Task: estimate the r2SCAN on HSE06 geometries result for a Mg_Al-C_O pair in alpha-aluminum oxide (R3̄c, No. 167) (charge 0, spin 1/2, about C1 symmetry, nucleus: Al with 6 O at 1.83 to 1.98 Å, 2.88 Å from the atom with the most spin) (remark: the sign means little, as η is near 1).
Answer: ²⁷Al quadrupolar coupling constant 3.55 MHz

Q: What does HSE06-D3//r2SCAN+rVV10 give for W(CO)₆ on fluorinated cubic bixbyite Y₂O₃(111) with F_br at 3.1 nm⁻² (coverage 0.52 per nm², intact) (remark: not checked against measurements)?
A: The adsorption energy E_ads (negative = exothermic) is -1.38 eV.

Task: estimate the r2SCAN with HSE06 band edges result for Feᵢ in Zn₄SeS₃ (P4̄3m, No. 215) (an ordered alloy) (remark: a lower state may be missing; less sure for a partly filled d or f shell; the host's gap may be too narrow).
Answer: (2+/+) thermodynamic transition level above the valence band edge 1.14 eV, (2+/+) thermodynamic transition level below the conduction band edge 1.90 eV, (+/0) thermodynamic transition level above the valence band edge 2.48 eV and (+/0) thermodynamic transition level below the conduction band edge 0.55 eV

Task: estimate the r2SCAN meta-GGA result for an ordered alloy with N substituting for 1 of 8 As atoms in gallium(III) arsenide (F4̄3m, No. 216) (neutral Ga8As7N cell of symmetry F-43m, in tension along [111], other stresses relaxed) (remark: the structure may change to another form before the highest stress).
Answer: lateral strain normal to both the tensile axis and [11̄0] at 6.6% elongation -0.7 %, lateral strain normal to both the tensile axis and [11̄0] at 9.1% elongation -0.9 %, lateral strain normal to both the tensile axis and [11̄0] at 11.6% elongation -1.1 %, lateral strain normal to both the tensile axis and [11̄0] at 14.1% elongation -1.2 %, lateral strain normal to both the tensile axis and [11̄0] at 16.6% elongation -1.4 % and lateral strain normal to both the tensile axis and [11̄0] at 19.1% elongation -1.4 %

Q: What does r2SCAN ΔSCF on r2SCAN+rVV10 geometries give for a Co atom (in C12H10Co2O6; bonded to 5 C, and to Al of the surface) of reacted dicobalt hexacarbonyl tert-butylacetylene (rearranged) on clean AlN(101̄0) (coverage 0.59 per nm²) (remark: its lab check passed, but had no case like this; its calibration, in a metal, may not carry over; other products may be lower; less sure, as electrons probably drifted into a level that the hole pulls down; less sure for a transition metal in a compound)?
A: The Co 2p3/2 binding energy (referenced to the vacuum level of the adsorbate-free surface, calibrated to one measured line) is 785.84 eV.

Task: estimate the r2SCAN+rVV10 result for the band of the Si-O stretch of O bonded to Hf and Si (mixed with the umbrella of SiH3 bonded to O; antisymmetric Hf-O stretch of O bonded to Hf and Si; the lower in wavenumber of 2 such; one mode per cell) at the reacting site after the step Hf-O-H* + SiH3(NiPr2) → Hf-O-SiH3* + HNiPr2 (earlier: HfCl4 binds at O-H and loses Cl as HCl, then H2O replaces the grafted group's Cl with OH, releasing HCl (three times)) on hydroxylated α-cristobalite SiO₂(101) (single silanols, 4.9 OH/nm²) (1.6 nm² cell) (remark: such values missed their lab check in r2SCAN+rVV10; the product may have lower forms).
Answer: vibrational frequency in the harmonic approximation 1036 1/cm and harmonic band position after H → D exchange 1016 1/cm

Q: What does LAK + Boltzmann transport with a constant relaxation time give for CaCuSn (Imm2) (r2SCAN structure, axes a < c < b) (remark: the same calculation in r2SCAN missed its lab check on Hall coefficients for a constant mean free path; so anisotropic that a polycrystal's value can lie far from the mean)?
A: The ordinary Hall coefficient for B ∥ a and ω_cτ ≪ 1 at 295 K (R_H < 0 for electrons) is 6.91 ×10⁻¹⁰ m³/C, the low-field Hall coefficient R_0 for H ∥ b at T = 295 K is 13.0 ×10⁻¹⁰ m³/C, the ordinary Hall coefficient R_0 in the low-field limit (T = 295 K, H ∥ c, negative for electrons) is 5.71 ×10⁻¹⁰ m³/C and the ordinary ⟨R_H⟩ (295 K, B → 0, orientation average) is 8.54 ×10⁻¹⁰ m³/C.

Q: What does r2SCAN+rVV10//rev-vdW-DF2 give for the reaction CH2C(O)CHCHCHCH* → CH2C(O)CHCHCHC* + H* on Pt(111) (remark: not checked against measurements)?
A: The ΔE_rxn (species adsorbed separately) is -0.12 eV.